Computed values

HSE06 run on Sr2MgS3 (P-3m1), (10-10) surface, 14.0 Å film finished: theoretical band gap Eg = 2.5 eV